Calculated properties

gas-phase dissociation SnH(NMe2)2 → SnH(NMe2) + NMe2 | PBE0-D3(BJ)//ωB97X-D3(BJ) (remark: not checked against measurements) | bond dissociation energy D_0: 0.98 eV
β-Si3N4(0001) with 6.0 NH2 and 6.0 NH per nm², band of the N-H stretch of weakly hydrogen-bonded NH bonded to two Si (mixed with the N-H stretch of hydrogen-bonded NH bonded to two Si; one mode per cell) at the reacting site after the step Mo(CO)6 → Mo(CO)5* + CO, 1.5 nm² cell | r2SCAN+rVV10 (remark: the product may have lower forms) | ⟨d⟩ of the stretching bonds: 1.016 Å | Cartesian interatomic force constant along the bond: 39.8 eV/Å² | share of the assigned vibration in the band: 73 % | HB length (H...N): 2.40 Å
thermal ALD of Ru on Ru(10-15) from RuO4, then N2H4, doses: 10 Pa for 2 s then 100 Pa for 10 s, with 5 s purges | a mean-field microkinetic model on optB88-vdW//rev-vdW-DF2 (worse than guessing on published processes) (remark: this model missed its lab check; every site acts as a step edge in the model; self-limited growth) | net growth per cycle (GPC) of Ru at 200 °C: 4.7 atoms/nm² | net growth per cycle (GPC) of Ru at 300 °C: 4.4 atoms/nm²
Si dangling bond backed by two C and one N near the nitrided SiO₂/4H-SiC(112̄0) interface, 0.6 Å into the 4H-SiC from interface 2, total charge +1, reaction: Si-H + H on an anion → bare Si + H2 | HISS (remark: one path at one site in one model; the reactants have a lower arrangement; the same calculation in HSE06 missed its lab check) | ΔE‡ (forward): 0.79 eV | energy of reaction (final minus initial state): 0.33 eV
TiN(111) capped by 1 ML O in the next-layer N positions, with one in three O bearing H, reaction O-H* + TiCl4 → O-TiCl3* + HCl, surface cell area 0.93 nm² | r2SCAN+rVV10 (remark: a structure isn't fully relaxed) | H–Cl separation at the saddle point for the bond that forms: 1.33 Å | Ti–O separation at the saddle point for the bond that forms: 1.86 Å | dTS(O–H) of the bond cleaved in the reaction: 1.66 Å | dTS(Ti–Cl) of the bond cleaved in the reaction: 3.19 Å | minimum possible magnitude of the transition state's imaginary frequency: 77 1/cm | ZPE correction to the transition-state energy, relative to the separated reactants: -0.09 eV
dissociation of cyclo[CH(SiH)CHCHCHCH]* into cyclo[CH(Si)CHCHCHCH]* and H* on the Si-terminated (112) surface of tetragonal MoSi₂ | optB88-vdW//rev-vdW-DF2 (remark: the same calculation in rev-vdW-DF2 missed its lab check; the surface itself rearranges; the barrier may be too low, as DFT didn't follow the whole path) | intrinsic activation energy of the surface step, from the adsorbed reactant: 0.75 eV
amorphous In-Ga oxide (In:Ga = 1:2), O atom (bonded to 1 In and 2 Ga at 1.84 to 2.23 Å), defect-free, quenched sample 2 | LAK on r2SCAN geometries (remark: such values missed their lab check; a learned potential made the glass) | oxygen-17 quadrupolar coupling C_Q: 4.06 MHz
Si(111), with one H on each top Si atom, then modified (added H: 1.7 per nm²), recoil ejection of SiH from the surface, surface-normal impulse toward the vacuum on all of SiH, linked to the slab by 3 Si–Si bonds, its Si located 1.50 Å below the uppermost atom, 1.15 nm² cell at 0 K | r2SCAN molecular dynamics (remark: not checked against measurements) | outward translational energy of desorbed SiH (estimated, 9.896 eV recoil): 0.29 eV | outward translational energy of desorbed SiH (estimated, 10.44 eV recoil): 0.73 eV
Ga₂O₃ in the amorphous phase, Ga atom (neighbours O at 1.84, 1.86 and 1.91 Å; nearest metal Ga at 3.00 Å; 1.6 Å from the defect) with the most spin in its sphere at an O vacancy (charge +1; the missing O was bonded to 3 Ga; nearest metals Ga at 1.6 Å, Ga at 1.9 Å, Ga at 2.3 Å, Ga at 3.0 Å and Ga at 3.7 Å) | r²SCAN (remark: not checked against measurements; a learned potential made the glass; this method's Ga and In couplings were 30 to 70% too small in two measured radicals; the isotropic part lacks core polarization; this form is never the stable one in HSE06) | isotropic ⁶⁹Ga hyperfine interaction A_iso: 2047 MHz | principal hyperfine parameter Aii(⁶⁹Ga), smallest by absolute value: 1967 MHz | ⁶⁹Ga hyperfine principal value (intermediate in magnitude): 1970 MHz | largest-magnitude principal value of the ⁶⁹Ga hyperfine tensor: 2202 MHz
quartz (O₂Si) (No. 154), substitutional Pd on the Si site (Pd_Si), M_tot = 1 μ_B at q = -1, M_tot = 0 μ_B at q = -2, metastable state at q = -1 | HSE06 (remark: a lower state was found; such values missed their lab check) | emission FWHM at 0 K for electron capture in charge state -1: 0.56 eV | PL FWHM (0 K, hole capture, initial charge -2): 0.58 eV
B2 NiAl (Pm-3m), S on Al's site | PBEsol (remark: not checked against measurements) | V_rel: 0.5 Å³ | formation energy sensitivity to equibiaxial tensile strain in the (001) plane, ∂E_form/∂ε: -3 meV/% | strain derivative of the defect formation energy under uniaxial tension along [100]: -1 meV/%
bulk solid phase of HfF₄ (C2/c), etch reaction HfF4(s) + 2 Hacnac(g) → HfF2(acnac)2(g) + 2 HF(g) (acnac = 4-iminopent-2-en-2-olate) | rev-vdW-DF2//r2SCAN+rVV10 (remark: only r2SCAN+rVV10 has a lab check's verdict) | overall reaction energy per removed atom: 1.93 eV
corundum (Al₂O₃), substitutional In on the Al site (In_Al), charge -1, spin 1/2, about C3 symmetry, nucleus: O with 3 Al at 1.80 to 1.90 Å and 1 In at 2.10 Å, 2.1 Å from the atom with the most spin, mean of 3 alike | r2SCAN on HSE06 geometries (remark: this charge is never the stable one; the sign means little, as η is near 1) | ¹⁷O NQCC: 2.00 MHz
aqueous cleavage of the Si-O bond of Si(OPO(OH)2)(OSiH3)2-OSiH3 (a cluster model of SiO2) by F⁻, 3 additional explicit water molecules, 1 M etchant, associative mechanism | PBE0-D3(BJ)/SMD//B3LYP-D4 (remark: this method missed its lab check) | overall free-energy barrier ΔG‡ (25 °C, largest climb from the reactants or any earlier minimum): 29.6 kJ mol⁻¹ | log10 of the per-bond transition state theory rate in s⁻¹ at 25 °C in 1 M etchant: 7.6
Au (No. 225), 1/2⟨110⟩ 60° dislocation, Burgers vector b = 1/2⟨110⟩, line direction ξ = ⟨110⟩, glide on (111), dipole supercell, d_core–core = 22 Å | PBEsol (remark: not checked against measurements; the shear moduli aren't converged) | prelogarithmic factor Kb²/4π: 0.157 eV/Å
gaseous ZrCl3(O2CH), name: trichloro(formato)zirconium | ωB97X-D3(BJ) | net Hirshfeld charge on the Zr atom: 0.69 e | minimum Hirshfeld charge on a single Cl atom: -0.19 e | maximum Cl partial atomic charge (Hirshfeld): -0.17 e | Hirshfeld charge on the formato ligand: -0.17 e